α-AlF3(01-12) at its sixfold site, reaction Al* + 3 F* + 2 PEt3(g) → Al vacancy + AlF3(PEt3)2(g) at a top Al atom (originally bonded to 6 F), 1.92 nm² cell; HSE06-D3(BJ)//r2SCAN+rVV10 (remark: not checked against measurements); overall ΔE per removed atom: 2.88 eV
ZrF4 (amorphous), reaction Zr* + 4 F* + 4 SiBr4(g) → Zr vacancy + ZrBr4(g) + 4 SiFBr3(g) at a top Zr atom (originally bonded to 6 F), simulation cell with a 1.39 nm² cross-section parallel to the surface; rev-vdW-DF2//r2SCAN+rVV10 (remark: r2SCAN+rVV10 missed its lab check on which materials etch; one site of one small amorphous model); overall ΔE per removed atom: 1.32 eV
bulk solid phase of ScF3 in Pm-3m, etch reaction ScF3(s) + NMe3(g) → ScF3(NMe3)(g); r2SCAN+rVV10; overall ΔE per removed atom: 2.04 eV
fluorinated m-HfO2(-111) with 18.3 F/nm², reaction Hf* + 4 F* + CF3COOH(g) → Hf vacancy + HfF3(CF3COO)(g) + HF(g) at a top Hf atom (originally bonded to 6 F; already out on the surface, 6.3 Å from its lattice site), reconstructed surface, 1.31 nm² cell; ωB97M-V//r2SCAN+rVV10 (remark: r2SCAN+rVV10 missed its lab check on which materials etch; the surface has many rebuilt forms, and lower ones may exist; the surface is metastable, as it has a lower form); overall ΔE per removed atom: 2.82 eV